CaHgSn, (10-10)-oriented film, t ≈ 8 Å, outermost Hg atoms replaced with Ag by HSE06 => N(E) within ~0.2 eV of EF 0.391 states/eV per atom
Sr6Sb3O2(101) surface in I4/mmm, film thickness 14.6 Å by HISS => N(E) within ~0.2 eV of EF 0.528 states/eV per atom
Mg3Sc3Pd2Au(10-10) surface in P-62m, film thickness 6.2 Å by HSE12 => N(E) within ~0.2 eV of EF 0.599 states/eV per atom
Ca3PdGa3Ge2(10-10) surface in P-62m, film thickness 17.9 Å by r2SCAN+SOC => N(E) within ~0.2 eV of EF 0.435 states/eV per atom
Ti5Sb3, (101)-oriented film, t ≈ 7 Å, outermost Ti atoms replaced with Zr by r2SCAN => N(E) within ~0.2 eV of EF 0.918 states/eV per atom
TaRh2Zn in I4/mmm, (100) surface, 4.1 Å film by r2SCAN+SOC => N(E) within ~0.2 eV of EF 0.765 states/eV per atom
PdNi2Zn3, (110) film, about 8 Å thick by LDA (remark: doubtful) => N(E) within ~0.2 eV of EF 0.584 states/eV per atom
CdSnZn2Te4 in C2/m by PBEsol => N(E) within ~0.2 eV of EF 0.171 states/eV per atom
Ta2NbWC3 in R3m by r2SCAN+SOC => N(E) within ~0.2 eV of EF 0.339 states/eV per atom
paolovite (Pd2Sn), (010) facet, film thickness 4.3 Å by BLYP => N(E) within ~0.2 eV of EF 0.733 states/eV per atom
TiCu8 in I4/mmm by OFR2 => N(E) within ~0.2 eV of EF 0.697 states/eV per atom
MnRhPtAl(110) surface in F-43m, film thickness 8.6 Å by r2SCAN => N(E) within ~0.2 eV of EF 0.462 states/eV per atom, spin polarisation in the vicinity of the Fermi level -4.51 %, largest on-site spin moment 4.189 μB
NbTi2SnS8 in C2, two-dimensional (2D) nanosheet, N = 3 layers by v2-sregTM => N(E) within ~0.2 eV of EF 0.358 states/eV per atom
Au4Ag in C2/m by PBEsol => N(E) within ~0.2 eV of EF 0.270 states/eV per atom
NbNi3(001) surface in Pmmn, film thickness 13.5 Å by PBEsol => N(E) within ~0.2 eV of EF 0.659 states/eV per atom
Co5Ga6(001) surface in Immm, film thickness 18.0 Å by LDA => N(E) within ~0.2 eV of EF 0.560 states/eV per atom